Computed values

Experiment gives Pd (Fm-3m) a longitudinal speed of sound of 4.64 km/s (cubic, 0 K), a transverse speed of sound of 1.958 km/s (298 K, quasi-isotropic) and a Debye temperature of 275 K (fcc, calorimetric, approximate). palladium (Pd) in Fm3̄m was studied in MS2, where its speed of sound for longitudinal waves equals 4.89 km s⁻¹, its S-wave velocity VS equals 2.32 km s⁻¹ and its Debye temperature TD equals 315 K.